## triclinic Lu₄Zr₃O₁₂ in P1̄, no. 2
DFT (r2SCAN) results
crystal density: 7.95 g cm⁻³
signed distance to the hull of all other phases (positive above): -20 meV per atom
cohesive energy: 7.39 eV atom⁻¹

## tetragonal W₄Si₃O₁₆ in P4̄, no. 81
r²SCAN+U results
crystal density: 3.57 g cm⁻³
signed distance to the hull of all other phases (positive above): 161 meV per atom

## NbMo2Ge2 in P4/mbm
DFT (r2SCAN) results
crystal density: 9.08 g cm⁻³
signed distance to the hull of all other phases (positive above): 205 meV per atom
cohesive energy: 5.17 eV atom⁻¹
N(EF): 0.69 per eV per atom

## orthorhombic Bi₂MoO₆ in Pca2₁, no. 29
DFT (r2SCAN) results
crystal density: 8.07 g cm⁻³
signed distance to the hull of all other phases (positive above): -19 meV per atom
cohesive energy: 4.77 eV atom⁻¹
measured: density = 8.26 g/cm³ (γ, observed density)

## orthorhombic vanadium(II) oxide in Cmcm, no. 63
r²SCAN+U results
crystal density: 5.55 g cm⁻³
signed distance to the hull of all other phases (positive above): 19 meV per atom
measured: VO (Fm-3m): density = 5.76 g/cm³ (288 to 298 K)

## tetragonal Cu₅CdSn₂Te₄Se₄ in P4̄2m, no. 111
DFT-PBEsol results
crystal density: 6.10 g cm⁻³
signed distance to the hull of all other phases (positive above): 45 meV per atom
N(EF): 0.29 per eV per atom

## filled skutterudite LaFe₄P₁₂
DFT (r2SCAN) results
crystal density: 5.13 g cm⁻³
signed distance to the hull of all other phases (positive above): -2 meV per atom
cohesive energy: 4.28 eV atom⁻¹
N(EF): 0.41 per eV per atom
measured: density = 5.08 g/cm³ (X-ray density, X-ray diffraction)

## tetragonal MgZr₃N₄ in I4/mmm, no. 139
DFT (r2SCAN) results
crystal density: 6.30 g cm⁻³
signed distance to the hull of all other phases (positive above): 14 meV per atom
cohesive energy: 6.54 eV atom⁻¹
N(EF): 0.22 per eV per atom

## tetragonal ScTiN₂ in P4/mmm, no. 123
DFT (r2SCAN) results
crystal density: 4.85 g cm⁻³
signed distance to the hull of all other phases (positive above): 37 meV per atom
cohesive energy: 6.60 eV atom⁻¹
N(EF): 0.28 per eV per atom

## monoclinic Hg₃WO₄ in C2/c, no. 15
r²SCAN+U results
crystal density: 9.82 g cm⁻³
signed distance to the hull of all other phases (positive above): 13 meV per atom

## tetragonal Mg₂InH in P4/nmm, no. 129
DFT (r2SCAN) results
crystal density: 3.90 g cm⁻³
signed distance to the hull of all other phases (positive above): 57 meV per atom
cohesive energy: 2.16 eV atom⁻¹
N(EF): 0.26 per eV per atom

## orthorhombic Sn₃SbTe₂ in Immm, no. 71
r²SCAN+rVV10 results
crystal density: 6.67 g cm⁻³
signed distance to the hull of all other phases (positive above): 23 meV per atom
cohesive energy: 3.17 eV atom⁻¹
N(EF): 0.42 per eV per atom

## YMgIn3SnN6 in P3
DFT (r2SCAN) results
crystal density: 5.93 g cm⁻³
cohesive energy: 4.25 eV atom⁻¹

## orthorhombic Hf₄Be₂GeSiTe₂ in Pmm2, no. 25
r²SCAN+rVV10 results
crystal density: 9.53 g cm⁻³
signed distance to the hull of all other phases (positive above): -22 meV per atom
cohesive energy: 5.62 eV atom⁻¹
N(EF): 0.26 per eV per atom

## orthorhombic RhWO₄ in Cmmm, no. 65
r²SCAN+U results
crystal density: 8.86 g cm⁻³
signed distance to the hull of all other phases (positive above): 60 meV per atom

## rhombohedral Ni₃PdO₈ in R3̄m, no. 166
DFT (r2SCAN) results
crystal density: 5.29 g cm⁻³
signed distance to the hull of all other phases (positive above): 23 meV per atom
cohesive energy: 4.16 eV atom⁻¹